Simulation summary

[r2SCAN meta-GGA] ReAlSi (space group Fmm2, orthorhombic): m_h* along the heaviest direction = 18.9 mₑ, m*_DOS,h = 0.79 mₑ, energy separation between the highest and second-highest valence bands at the VBM k-point = 0.95 eV, minimum splitting between the top two valence bands near the VBM = 0.85 eV, electron vs. hole anisotropy contrast = 29.5, average effective mass of the heavier carrier = 0.50 mₑ